Calculated properties

* orthorhombic antimony(III) sulfide, lithium interstitial (Li<sub>i</sub>): DD-RSH-CAM d<sub>min</sub>(Li–S), q = +1 2.35 Å